Computed values

At the HSE06 ΔSCF on r2SCAN+rVV10 geometries level, a Cl atom (in AlCl2; bonded to Al) of the adsorbed product of the step O-H* + AlCl3 → O-AlCl2* + HCl on OH-terminated m-ZrO2(001) (7.5 bridging OH nm⁻²) (surface coverage 0.93 nm⁻²) (remark: its lab check passed, but had no case like this; the product may have lower forms) shows a Cl 2p3/2 BE (vs. E_vac of the adsorbate-free surface, one-point calibration to experiment) of 203.42 eV.

According to PBEsol ΔSCF on r2SCAN+rVV10 geometries, a Cu atom (in C10H14CuO4; bonded to 2 O and C, and to 3 Cu of the surface) of the adsorbed product of the step Cu(acac)2 → Cu(acac)* + acac* on bare Cu(111) (coverage 1.14 per nm²) (remark: not checked against measurements; the product may have lower forms; less sure for a transition metal in a compound) has a core-level Cu 2p3/2 binding-energy shift (relative to Cu bonded to 2 O and 2 C in gaseous Cu(hfac)(vtms), after adding the adsorbate-free surface's work function) of -2.89 eV.

At the HSE06 ΔSCF on r2SCAN+rVV10 geometries level, a C atom (bonded to 2 C and O) of intact adsorbed hexafluoroacetylacetone (enol) on pristine p(2×2)-reconstructed Ge(100) with buckled dimers (surface coverage 0.78 nm⁻²) (remark: not checked against measurements; less sure, as electrons probably drifted into a level that the hole pulls down) shows a XPS chemical shift of C 1s referenced to C bound to O and 2 C in gaseous Hhfac, with bond lengths to heavy atoms of 1.23, 1.43 and 1.54 Å of -3.73 eV.

According to RPBE//rev-vdW-DF2, SiH2Cl2 adsorbed on Si-terminated CoSi2(111) precovered with 2.7 Me-amd per nm² (1.49 nm² cell, Me-amd: N,N'-dimethylacetamidinate) (remark: the same calculation in rev-vdW-DF2 missed its lab check on clean surfaces; the layer has a lower arrangement that the search missed) has a chemisorption or physisorption energy (negative if bound) of 0.37 eV.

At the DD-PBE0 on HSE06 geometries level, the Ca-Nb pair (Ca_Hf–Nb_Hf) in m-hafnium oxide (defect charge 0, electron spin 1/2, point symmetry ~C1) (remark: this charge is never the stable one) shows a total calcium spin population of 0.00 electrons, a total hafnium spin population of -0.03 electrons, a total niobium spin population of 0.00 electrons and a total oxygen spin population of 1.03 electrons.

At the RPBE//rev-vdW-DF2 level, the reaction Ta(CH3O)(NH2)* → Ta(CH3O)* + NH2* on N-terminated ε-TaN(10-11) shows a forward activation barrier from the adsorbed reactant of 0.64 eV.

At the r2SCAN+rVV10 on rev-vdW-DF2 geometries level, an ordered monolayer of the phosphonic acid C10H6F17O3P (R-PO(OH)2 → RPO3H* + H*, R = 1H,1H,2H,2H-perfluorodecyl, H* on a surface anion) on bare GaN(10-10) (remark: not checked against measurements; a small difference, which magnifies errors; at one density or more, protons moved, so the layer isn't quite the equation's product) shows a ΔE_rxn per additional molecule for a coverage change from 2.03 to 2.43 nm⁻² (exothermic if negative) of -5.8 eV and a ΔE_rxn per additional molecule for a coverage change from 2.43 to 3.04 nm⁻² (exothermic if negative) of -6.9 eV.

According to r2SCAN+rVV10, lithium- and gallium-codoped wurtzite ZnO, with 16.7% and 16.7% of cation sites occupied, respectively (cell and ions relaxed to zero stress, single Zn32Li8Ga8O48 SQS cell) has a ρ of 5.278 g/cm³, an effective polar phonon frequency normal to the c axis of 391 1/cm and an effective polar phonon frequency along c of 378 1/cm.

At the r2SCAN+rVV10 level, the removal of one surface atom as H2O(g) on rearranged bare (010)-oriented beta-Ga2O3 surface that has adsorbed 10.2 × 10¹⁴ HCl molecules/cm² (lateral cell area of 1.37 nm²) (remark: not checked against measurements; a rebuilt layer, which a real surface needn't reach; an upper bound) shows a ΔE_removal at the most favorable site found, with any ligands drawn from the surface of 1.62 eV.

At the DD-PBE0 level, interstitial O in amorphous In-Zn oxide (In:Zn = 5:1) (at a site where it rests at charge 0 as a peroxide ion, with O bonded to In at 2.31 Å, In at 2.36 Å, In at 2.42 Å, and O bonded to Zn at 2.06 Å, In at 2.20 Å, In at 2.39 Å) (remark: a learned potential made the glass; not checked against measurements, and a related check on crystals missed; a single hole may be bound too weakly; one site in one model; a lower form of another sort isn't counted) shows a (-/0) defect level below the bottom of the conduction band of 0.01 eV.

According to r2SCAN meta-GGA, F-43m InAs with [Ca_In] = 1.1×10²¹ cm⁻³ (6.25% of In sites) (periodically arranged neutral impurities, cell dimensions from r2SCAN+rVV10 for the undoped crystal, no spin-orbit interaction) (remark: not checked against measurements) has a rigid-band EV − EF of the undoped host at the same hole density of 0.282 eV and a density of states at EF with the host bands unperturbed and EF shifted to give the same hole concentration of 6.3e+21 per eV per cm³.

According to HSE06 on r2SCAN geometries, a Ga atom (bonded to 4 O; 3.88 Å from the defect) at interstitial H (charge -1; as H on metal; nearest metals In at 1.7 Å, Ga at 2.5 Å, Ga at 3.1 Å, Ga at 3.1 Å and In at 3.2 Å) in amorphous In-Ga-Zn oxide (In:Ga:Zn = 1:2:1) (remark: such values missed their lab check; a learned potential made the glass; usually not the lowest form at this charge) has a ⁷¹Ga NMR quadrupolar coupling parameter C_Q of 10.5 MHz.

At the HSE06-D3(BJ) on r2SCAN+rVV10 geometries level, the AbbA CaB-stacked SnSSe/GaSe heterobilayer with SnSSe on top, ordered S-Sn-Se from the bottom (site letters run upward, cations lowercase and anions uppercase, layers constrained to equal in-plane lattice constants) (remark: not checked against measurements; sensitive to the layer spacing, which this method didn't relax) shows a stacking energy relative to AbbA BcA of 8.37 meV per unit cell.

According to HSE06 on r2SCAN geometries, an O atom (bonded to 1 In, 1 Ga and 1 Zn; 3.99 Å from the defect) at an O vacancy (charge +2; the missing O was bonded to 2 In and 1 Ga; nearest metals In at 1.7 Å, Ga at 2.1 Å, In at 2.5 Å, Ga at 2.8 Å and Zn at 3.0 Å) in amorphous In-Ga-Zn-O (In:Ga:Zn = 2:3:1) (remark: such values missed their lab check; a learned potential made the glass; includes a lasting rearrangement of the glass) has an oxygen-17 quadrupolar coupling C_Q of -5.42 MHz.

At the r2SCAN meta-GGA level, a Zn atom (bonded to 4 O; 3.03 Å from the defect) (the lower in shift of 2 such) at an O vacancy (charge 0; the missing O was bonded to 4 Zn; nearest metals Zn at 1.2 Å, Zn at 1.5 Å, Zn at 2.6 Å, Zn at 3.0 Å and Zn at 3.0 Å) in amorphous indium zinc oxide with an atomic In:Zn ratio of 1:3 (remark: not checked against measurements; a learned potential made the glass; it may ionize in a larger cell; includes a lasting rearrangement of the glass; with the core hole its sign may differ) shows an initial-state contribution to the Zn 1s binding energy shift from the average over Zn atoms in the defect-free film of -0.21 eV and an initial-state Zn 1s core-level binding energy shift relative to the same atom in the defect-free structure of 0.12 eV.

According to PBEsol ΔSCF on r2SCAN+rVV10 geometries, an O atom (in C4H10AlO; bonded to C and Al) of reacted AlMe2(OiPr) (split into C4H10AlClO (with Cl from the slab, with no bond to the surface) and CH3 (on Ge)) on Cl-terminated Si0.5Ge0.5(100)-(2×1) (one Cl per dimer atom) (surface coverage 0.82 nm⁻²) (remark: not checked against measurements; one random arrangement of the alloy; other products may be lower) has an O 1s core-level shift with respect to O bound to C and Al in gaseous dimethylaluminum isopropoxide of -0.52 eV.

At the r2SCAN meta-GGA level, Pd on In's site in zinc-blende InP (F-43m) (net spin 2 μB at charge +1 and 3 μB at charge 0) (remark: the same atoms are lower as another defect; the spin is unsure; such energies were too low in their lab check) shows a vertical emission energy for radiative capture of an electron by the defect in charge state +1 of 0.86 eV, a vertical photoionization energy for electron emission from charge state 0 of 1.01 eV and an E_opt (vertical), hole photoionization to the valence band from charge +1 of 0.17 eV.

According to r2SCAN on HSE06 geometries, the Zr-Cu pair (Zr_Si–Cu_i) in quartz (silica) (No. 154) (charge +2, spin 1/2, about C1 symmetry, nucleus: Cu with 4 O at 1.88 to 2.28 Å, part of the defect and with the most spin) (remark: transition-metal guests' couplings missed their lab check; the orbital term is left out, and may be large) has a dipolar ⁶³Cu hyperfine coupling A_dip (A∥ = A_iso + 2A_dip) of 241 MHz.

At the r2SCAN+rVV10 on rev-vdW-DF2 geometries level, an ordered monolayer of the amine C4H11N (R-NH2 → RNH2*, R = butyl) on Ir(111) (clean surface) (areal density 4.49 nm⁻², 2-molecule supercell) (remark: not checked against measurements) shows a substrate workfunction (WF) before SAM deposition of 5.64 eV.

At the DD-PBE0 on HSE06 geometries level, a Be dopant on a C site (Be_C) in 4H-silicon carbide (4H polytype, charge +3, spin 1/2, on the quasi-cubic site of C, about C1 symmetry, nucleus: Si with 3 C at 1.85 to 1.88 Å, with the most spin) shows a Voronoi spin population of the atom of 0.227 electrons.

According to HSE06 hybrid DFT, Ga_Hf point defect close to the interface of amorphous HfO2 on amorphous InGaZnO4 (5.9 Å from interface 2 in a-HfO2, coordinated by 7 O) (remark: one site in one model; involves a charge at which the stack's own anions bond to each other; this method missed its lab check) has a defect effective U parameter centered on charge state 0 of -0.97 eV.

At the r2SCAN on HSE06 geometries level, a Cu dopant on a Ga site (Cu_Ga) in zincblende gallium phosphide (charge 0, spin 1, about C3v symmetry, nucleus: P with 1 Cu at 2.31 Å and 3 Ga at 2.34 to 2.37 Å, 2.31 Å from the atom with the most spin, mean of 3 alike) (remark: sensitive to the k-mesh) shows a Voronoi spin population of the atom of 0.217 electrons.

At the r2SCAN ΔSCF level, an N atom (bonded to 5 Ti at 2.04 to 2.11 Å; 2.2 Å from the defect's centre; 4.2 Å into the electrode from the electrode's other outer plane) at a Ti vacancy (4.2 Å into the electrode from the electrode's outer plane) in a stack of (010)-oriented monoclinic HfO2 between two (001)-oriented TiN electrodes with O added at an areal density of 3.7 nm⁻² (remark: atoms' shifts narrowly missed their lab check; one small model of the interface) shows a N 1s BE (vs. EF, calibrated to one measured line) of 396.59 eV and a N 1s XPS peak shift on the binding-energy scale, measured from the mean position inside the defect-free electrode of -0.57 eV.

At the HSE06 hybrid DFT level, a Zn atom (bonded to 3 O at 1.95 to 2.00 Å; 2.2 Å from the defect's centre; 1.5 Å into the amorphous InGaZn4O7 from the interface) at an O vacancy with added 2 H (charge +4; 0.5 Å into the amorphous InGaZn4O7 from the interface) in a stack of amorphous HfO2/amorphous InGaZn4O7 heterostructure (remark: one small model of the interface; includes a wider rearrangement of the stack; an unsure alignment; atoms move off their sites; the passivant doesn't stay bonded at the defect; the defect has rebonded away from its first site) shows a ground-state Zn partial charge from intrinsic atomic orbitals of 1.50 e.

According to RPBE, an ordered alloy with Sb on 1 of 8 N sites in AlN (P63mc) (wurtzite structure, neutral Al8N7Sb cell of symmetry P3m1, in shear on (10-10) along [-12-10], other stresses relaxed) (remark: not checked against measurements; earlier instabilities weren't tested) has a τ_ideal (true shear stress, first peak) of 8.36 GPa, a critical engineering shear strain at the stress peak of 16.2 % and a relative change in theoretical shear strength compared with the undoped material of -53.5 %.

At the ωB97M-V/SMD//B3LYP-D4 level, the first transition state in the aqueous cleavage of the Si-O bond of Si((CH2)3NH2)(OH)2-OSiH3 (a cluster model of a low-k film or a silane's monolayer) by water (helped by H3PO4) (3 further explicit waters, etchant at 1 mol/L, associative path; at this point: Si-O forms and H transfer) shows a Si-O WBO (bond to leaving group) of 0.56, a partial charge on the central Si from IAO population analysis of 1.78 e, a leaving-oxygen IAO charge of -1.04 e and a Wiberg bond index (WBI) for the incipient Si–O bond of 0.44.

At the HSE06 on r2SCAN geometries level, a Ga atom (bonded to 4 O at 1.82 to 1.96 Å) in amorphous indium gallium oxide with an atomic In:Ga ratio of 1:2 (melt-quench model no. 8, without defects) (remark: such values missed their lab check; a learned potential made the glass) shows a ⁷¹Ga NMR quadrupolar coupling parameter C_Q of 26.0 MHz.

At the r2SCAN on r2SCAN+rVV10 geometries level, a surface N atom (bonded to 2 Si, and to Si of the adsorbate; 0.1 Å below the adsorbate-free surface's top heavy atom; one of 2 alike) beside intact adsorbed Si2Cl6 on pristine (0001) facet of β-phase Si3N4 (surface coverage 0.67 nm⁻²) (remark: the surface is metastable, as it has a lower form; partly dissociated, with a bond stretched by over 18%; at best metastable, as a reacted form is lower) shows a ground-state Bader charge of N of -2.23 e, an atoms-in-molecules (AIM) charge on N with the core vacancy present and its charge counted of -1.69 e and a difference between the highest and lowest initial-state N 1s shifts of like atoms of 0.27 eV.

According to harmonic transition-state theory on r2SCAN+rVV10//rev-vdW-DF2, Si2H6* decomposition to SiH3SiH2* and H* on the (0001) face of ruthenium carrying 2.5 acetylacetonate groups per square nanometer (1.59 nm² cell, acac: acetylacetonate) (remark: the same calculation in rev-vdW-DF2 missed its lab check on clean surfaces' barriers; an adsorbate has partly split) has a log10 of the reverse rate constant in s⁻¹ at 300 °C, per site at unit coverages of 13.1.

According to r2SCAN+rVV10, the etch step (*Si)(*SiH)2Si(OH) + H2O(g) + NH3(g) → (*SiH)2Si(OH)2 + *SiH + NH3(g) (H2O breaking the Si-Si back bond, with NH3 as the proton's relay) on H-Si(110) surface with each top Si atom singly terminated (periodic slab with a lateral area of 1.25 nm²) (remark: the saddle covers only a later part of the step) has a difference in outward supercell dipole between the transition state and the starting surface (TS minus surface) of 0.37 e Å, a Hirshfeld charge at the saddle point on the O atom taking part in the reaction of -0.30 e and a Hirshfeld charge at the saddle point on the N atom taking part in the reaction of -0.14 e.

At the r2SCAN meta-GGA level, an O atom (bonded to 1 In and 2 Ga; 2.94 Å from the defect) at an O vacancy holding one H (charge +1; as H on metal; the missing O was bonded to 1 In and 2 Ga; nearest metals Ga at 1.6 Å, In at 2.1 Å, Ga at 2.1 Å, In at 3.5 Å and Ga at 3.7 Å) in amorphous indium gallium oxide with an atomic In:Ga ratio of 1:1 (remark: such values missed their lab check; a learned potential made the glass) shows an oxygen-17 quadrupolar coupling C_Q of 4.35 MHz and a η (EFG) of 0.35.

At the HISS level, Cl on O's site in amorphous Ga-Zn oxide (Ga:Zn = 1:1) (remark: a learned potential made the glass; not checked against measurements; some of its traps are shallow in r2SCAN, and may ionise in a larger cell) shows a standard deviation among sites of the thermodynamic charge transition level (+1/-1) of 0.20 eV.